Calculated properties

Zr5Sb4 (P6_3/mcm) | PET-MAD, harmonic (on a structure that the potential relaxed and DFT didn't) | minimum optical mode frequency at Γ from a machine-learning force field (MLFF, imaginary modes negative): 61 cm⁻¹ | highest zone-centre mode wavenumber from an ML force field neglecting LO/TO splitting: 246 cm⁻¹ | MLIP-predicted frequency of the softest cell-doubling mode (negative for an unstable mode): 44 cm⁻¹ | largest imaginary phonon frequency from a machine-learning potential (given as negative, 0 if none): 0 cm⁻¹ | highest phonon frequency from a machine-learned interatomic potential: 246 cm⁻¹ | average vibrational frequency calculated with a machine-learned force field: 133 cm⁻¹
orthorhombic TiNiSi (Pnma) | a learned potential, harmonic, on a structure that the potential relaxed and DFT didn't | minimum optical mode frequency at Γ from a machine-learning force field (MLFF, imaginary modes negative): 158 cm⁻¹ | highest zone-centre mode wavenumber from an ML force field neglecting LO/TO splitting: 433 cm⁻¹ | MLIP-predicted frequency of the softest cell-doubling mode (negative for an unstable mode): 101 cm⁻¹ | largest imaginary phonon frequency from a machine-learning potential (given as negative, 0 if none): 0 cm⁻¹ | highest phonon frequency from a machine-learned interatomic potential: 442 cm⁻¹ | average vibrational frequency calculated with a machine-learned force field: 271 cm⁻¹
Fe3Y4C3 (Pm-3n) | a learned potential, harmonic, on a structure that the potential relaxed and DFT didn't | minimum optical mode frequency at Γ from a machine-learning force field (MLFF, imaginary modes negative): -20 cm⁻¹ | highest zone-centre mode wavenumber from an ML force field neglecting LO/TO splitting: 938 cm⁻¹ | MLIP-predicted frequency of the softest cell-doubling mode (negative for an unstable mode): 33 cm⁻¹ | largest imaginary phonon frequency from a machine-learning potential (given as negative, 0 if none): -20 cm⁻¹ | highest phonon frequency from a machine-learned interatomic potential: 938 cm⁻¹
AgLiCl2 (P6_3mc) | PET-MAD, harmonic (on a structure that the potential relaxed and DFT didn't) | minimum optical mode frequency at Γ from a machine-learning force field (MLFF, imaginary modes negative): 35 cm⁻¹ | highest zone-centre mode wavenumber from an ML force field neglecting LO/TO splitting: 361 cm⁻¹ | MLIP-predicted frequency of the softest cell-doubling mode (negative for an unstable mode): 20 cm⁻¹ | largest imaginary phonon frequency from a machine-learning potential (given as negative, 0 if none): 0 cm⁻¹ | highest phonon frequency from a machine-learned interatomic potential: 361 cm⁻¹ | average vibrational frequency calculated with a machine-learned force field: 139 cm⁻¹
BaCs2O4 (I-42d) | PET-MAD, harmonic (on a structure that the potential relaxed and DFT didn't) | minimum optical mode frequency at Γ from a machine-learning force field (MLFF, imaginary modes negative): 24 cm⁻¹ | highest zone-centre mode wavenumber from an ML force field neglecting LO/TO splitting: 858 cm⁻¹ | MLIP-predicted frequency of the softest cell-doubling mode (negative for an unstable mode): -27 cm⁻¹ | largest imaginary phonon frequency from a machine-learning potential (given as negative, 0 if none): -27 cm⁻¹ | highest phonon frequency from a machine-learned interatomic potential: 859 cm⁻¹
CoSrKF6 (P-1) | a learned potential, harmonic, on a structure that the potential relaxed and DFT didn't | minimum optical mode frequency at Γ from a machine-learning force field (MLFF, imaginary modes negative): 66 cm⁻¹ | highest zone-centre mode wavenumber from an ML force field neglecting LO/TO splitting: 842 cm⁻¹ | MLIP-predicted frequency of the softest cell-doubling mode (negative for an unstable mode): 37 cm⁻¹ | largest imaginary phonon frequency from a machine-learning potential (given as negative, 0 if none): 0 cm⁻¹ | highest phonon frequency from a machine-learned interatomic potential: 842 cm⁻¹ | average vibrational frequency calculated with a machine-learned force field: 266 cm⁻¹
NaSiBO4 (P6_3) | a learned potential, harmonic, on a structure that the potential relaxed and DFT didn't | minimum optical mode frequency at Γ from a machine-learning force field (MLFF, imaginary modes negative): 64 cm⁻¹ | highest zone-centre mode wavenumber from an ML force field neglecting LO/TO splitting: 1197 cm⁻¹ | MLIP-predicted frequency of the softest cell-doubling mode (negative for an unstable mode): 47 cm⁻¹ | largest imaginary phonon frequency from a machine-learning potential (given as negative, 0 if none): 0 cm⁻¹ | highest phonon frequency from a machine-learned interatomic potential: 1261 cm⁻¹ | average vibrational frequency calculated with a machine-learned force field: 553 cm⁻¹
Sr2AsF (Pmmn) | PET-MAD, harmonic (on a structure that the potential relaxed and DFT didn't) | minimum optical mode frequency at Γ from a machine-learning force field (MLFF, imaginary modes negative): 56 cm⁻¹ | highest zone-centre mode wavenumber from an ML force field neglecting LO/TO splitting: 286 cm⁻¹ | MLIP-predicted frequency of the softest cell-doubling mode (negative for an unstable mode): 26 cm⁻¹ | largest imaginary phonon frequency from a machine-learning potential (given as negative, 0 if none): 0 cm⁻¹ | highest phonon frequency from a machine-learned interatomic potential: 305 cm⁻¹ | average vibrational frequency calculated with a machine-learned force field: 143 cm⁻¹
TaTlB2O6 (Pmn2_1) | PET-MAD, harmonic (on a structure that the potential relaxed and DFT didn't) | minimum optical mode frequency at Γ from a machine-learning force field (MLFF, imaginary modes negative): 22 cm⁻¹ | highest zone-centre mode wavenumber from an ML force field neglecting LO/TO splitting: 1427 cm⁻¹ | MLIP-predicted frequency of the softest cell-doubling mode (negative for an unstable mode): -38 cm⁻¹ | largest imaginary phonon frequency from a machine-learning potential (given as negative, 0 if none): -38 cm⁻¹ | highest phonon frequency from a machine-learned interatomic potential: 1442 cm⁻¹
Ti3P (Pnma) | PET-MAD, harmonic (on a structure that the potential relaxed and DFT didn't) | minimum optical mode frequency at Γ from a machine-learning force field (MLFF, imaginary modes negative): 125 cm⁻¹ | highest zone-centre mode wavenumber from an ML force field neglecting LO/TO splitting: 408 cm⁻¹ | MLIP-predicted frequency of the softest cell-doubling mode (negative for an unstable mode): 91 cm⁻¹ | largest imaginary phonon frequency from a machine-learning potential (given as negative, 0 if none): 0 cm⁻¹ | highest phonon frequency from a machine-learned interatomic potential: 414 cm⁻¹ | average vibrational frequency calculated with a machine-learned force field: 247 cm⁻¹
TlAg3O3 (R-3c) | PET-MAD, harmonic, on a structure that the potential relaxed and DFT didn't | minimum optical mode frequency at Γ from a machine-learning force field (MLFF, imaginary modes negative): -23 cm⁻¹ | highest zone-centre mode wavenumber from an ML force field neglecting LO/TO splitting: 521 cm⁻¹ | MLIP-predicted frequency of the softest cell-doubling mode (negative for an unstable mode): 15 cm⁻¹ | largest imaginary phonon frequency from a machine-learning potential (given as negative, 0 if none): -23 cm⁻¹ | highest phonon frequency from a machine-learned interatomic potential: 521 cm⁻¹
NiF3 (P312) | PET-OMat, harmonic (on a structure that the potential relaxed and DFT didn't) | minimum optical mode frequency at Γ from a machine-learning force field (MLFF, imaginary modes negative): 150 cm⁻¹ | highest zone-centre mode wavenumber from an ML force field neglecting LO/TO splitting: 575 cm⁻¹ | MLIP-predicted frequency of the softest cell-doubling mode (negative for an unstable mode): 76 cm⁻¹ | largest imaginary phonon frequency from a machine-learning potential (given as negative, 0 if none): 0 cm⁻¹ | highest phonon frequency from a machine-learned interatomic potential: 612 cm⁻¹ | average vibrational frequency calculated with a machine-learned force field: 314 cm⁻¹
Cs2CoO3 (C2/m) | a learned potential, harmonic, on a structure that the potential relaxed and DFT didn't | minimum optical mode frequency at Γ from a machine-learning force field (MLFF, imaginary modes negative): 18 cm⁻¹ | highest zone-centre mode wavenumber from an ML force field neglecting LO/TO splitting: 707 cm⁻¹ | MLIP-predicted frequency of the softest cell-doubling mode (negative for an unstable mode): -5 cm⁻¹ | highest phonon frequency from a machine-learned interatomic potential: 736 cm⁻¹
Fe2Ba3TeO9 (P-3m1), element: Fe | PET-OMat, harmonic, on a structure that the potential relaxed and DFT didn't | minimum optical mode frequency at Γ from a machine-learning force field (MLFF, imaginary modes negative): 90 cm⁻¹ | highest zone-centre mode wavenumber from an ML force field neglecting LO/TO splitting: 700 cm⁻¹ | MLIP-predicted frequency of the softest cell-doubling mode (negative for an unstable mode): 49 cm⁻¹ | largest imaginary phonon frequency from a machine-learning potential (given as negative, 0 if none): 0 cm⁻¹ | highest phonon frequency from a machine-learned interatomic potential: 703 cm⁻¹ | average vibrational frequency calculated with a machine-learned force field: 282 cm⁻¹
Ru3Nb6Ce (C2/m) | PET-OMat, harmonic (on a structure that the potential relaxed and DFT didn't) | minimum optical mode frequency at Γ from a machine-learning force field (MLFF, imaginary modes negative): 48 cm⁻¹ | highest zone-centre mode wavenumber from an ML force field neglecting LO/TO splitting: 248 cm⁻¹ | MLIP-predicted frequency of the softest cell-doubling mode (negative for an unstable mode): 32 cm⁻¹ | largest imaginary phonon frequency from a machine-learning potential (given as negative, 0 if none): 0 cm⁻¹ | highest phonon frequency from a machine-learned interatomic potential: 248 cm⁻¹ | average vibrational frequency calculated with a machine-learned force field: 155 cm⁻¹
MnBa4O5 (Pmmn) | a learned potential, harmonic, on a structure that the potential relaxed and DFT didn't | minimum optical mode frequency at Γ from a machine-learning force field (MLFF, imaginary modes negative): 29 cm⁻¹ | highest zone-centre mode wavenumber from an ML force field neglecting LO/TO splitting: 594 cm⁻¹ | MLIP-predicted frequency of the softest cell-doubling mode (negative for an unstable mode): 15 cm⁻¹ | largest imaginary phonon frequency from a machine-learning potential (given as negative, 0 if none): 0 cm⁻¹ | highest phonon frequency from a machine-learned interatomic potential: 600 cm⁻¹ | average vibrational frequency calculated with a machine-learned force field: 197 cm⁻¹
V2MnO7 (C2) | PET-OMat, harmonic, on a structure that the potential relaxed and DFT didn't | minimum optical mode frequency at Γ from a machine-learning force field (MLFF, imaginary modes negative): 116 cm⁻¹ | highest zone-centre mode wavenumber from an ML force field neglecting LO/TO splitting: 878 cm⁻¹ | MLIP-predicted frequency of the softest cell-doubling mode (negative for an unstable mode): 57 cm⁻¹ | largest imaginary phonon frequency from a machine-learning potential (given as negative, 0 if none): 0 cm⁻¹ | highest phonon frequency from a machine-learned interatomic potential: 941 cm⁻¹ | average vibrational frequency calculated with a machine-learned force field: 396 cm⁻¹
AgLiO2 (C2/m), element: Ag | PET-MAD, harmonic (on a structure that the potential relaxed and DFT didn't) | minimum optical mode frequency at Γ from a machine-learning force field (MLFF, imaginary modes negative): 112 cm⁻¹ | highest zone-centre mode wavenumber from an ML force field neglecting LO/TO splitting: 574 cm⁻¹ | MLIP-predicted frequency of the softest cell-doubling mode (negative for an unstable mode): 62 cm⁻¹ | highest phonon frequency from a machine-learned interatomic potential: 651 cm⁻¹
Gd3RbO4F2 (P-3m1) | a learned potential, harmonic, on a structure that the potential relaxed and DFT didn't | minimum optical mode frequency at Γ from a machine-learning force field (MLFF, imaginary modes negative): 62 cm⁻¹ | highest zone-centre mode wavenumber from an ML force field neglecting LO/TO splitting: 637 cm⁻¹ | MLIP-predicted frequency of the softest cell-doubling mode (negative for an unstable mode): -63 cm⁻¹ | largest imaginary phonon frequency from a machine-learning potential (given as negative, 0 if none): -83 cm⁻¹ | highest phonon frequency from a machine-learned interatomic potential: 639 cm⁻¹
CsAlCrF7 (Cmcm) | a learned potential, harmonic, on a structure that the potential relaxed and DFT didn't | minimum optical mode frequency at Γ from a machine-learning force field (MLFF, imaginary modes negative): 38 cm⁻¹ | highest zone-centre mode wavenumber from an ML force field neglecting LO/TO splitting: 715 cm⁻¹ | MLIP-predicted frequency of the softest cell-doubling mode (negative for an unstable mode): -88 cm⁻¹ | largest imaginary phonon frequency from a machine-learning potential (given as negative, 0 if none): -88 cm⁻¹ | highest phonon frequency from a machine-learned interatomic potential: 736 cm⁻¹
tetragonal CrRbF3 perovskite (I4/mcm), element: Cr | PET-OMat, harmonic (on a structure that the potential relaxed and DFT didn't) | minimum optical mode frequency at Γ from a machine-learning force field (MLFF, imaginary modes negative): 42 cm⁻¹ | highest zone-centre mode wavenumber from an ML force field neglecting LO/TO splitting: 471 cm⁻¹ | MLIP-predicted frequency of the softest cell-doubling mode (negative for an unstable mode): 50 cm⁻¹ | largest imaginary phonon frequency from a machine-learning potential (given as negative, 0 if none): 0 cm⁻¹ | highest phonon frequency from a machine-learned interatomic potential: 503 cm⁻¹ | average vibrational frequency calculated with a machine-learned force field: 193 cm⁻¹
CdB2O4 (P2_1/c) | a learned potential, harmonic, on a structure that the potential relaxed and DFT didn't | minimum optical mode frequency at Γ from a machine-learning force field (MLFF, imaginary modes negative): 81 cm⁻¹ | highest zone-centre mode wavenumber from an ML force field neglecting LO/TO splitting: 1486 cm⁻¹ | MLIP-predicted frequency of the softest cell-doubling mode (negative for an unstable mode): 43 cm⁻¹ | largest imaginary phonon frequency from a machine-learning potential (given as negative, 0 if none): 0 cm⁻¹ | highest phonon frequency from a machine-learned interatomic potential: 1637 cm⁻¹ | average vibrational frequency calculated with a machine-learned force field: 584 cm⁻¹
HS2O3Cl3 (P1) | PET-OMAD, harmonic (on a structure that the potential relaxed and DFT didn't) | minimum optical mode frequency at Γ from a machine-learning force field (MLFF, imaginary modes negative): 36 cm⁻¹ | highest zone-centre mode wavenumber from an ML force field neglecting LO/TO splitting: 2454 cm⁻¹ | MLIP-predicted frequency of the softest cell-doubling mode (negative for an unstable mode): -26 cm⁻¹ | largest imaginary phonon frequency from a machine-learning potential (given as negative, 0 if none): -26 cm⁻¹ | highest phonon frequency from a machine-learned interatomic potential: 2456 cm⁻¹
CsSr2ReO6 (P21/m) | a learned potential, harmonic, on a structure that the potential relaxed and DFT didn't | minimum optical mode frequency at Γ from a machine-learning force field (MLFF, imaginary modes negative): -62 cm⁻¹ | highest zone-centre mode wavenumber from an ML force field neglecting LO/TO splitting: 850 cm⁻¹ | MLIP-predicted frequency of the softest cell-doubling mode (negative for an unstable mode): -58 cm⁻¹ | largest imaginary phonon frequency from a machine-learning potential (given as negative, 0 if none): -62 cm⁻¹ | highest phonon frequency from a machine-learned interatomic potential: 850 cm⁻¹